First-principles data

At the r²SCAN level, K2NaYF6 in P21/c shows a density of 3.09 g/cm³, a decomposition energy (negative if stable) of 26 meV atom⁻¹ and an E_coh of 4.80 eV per atom.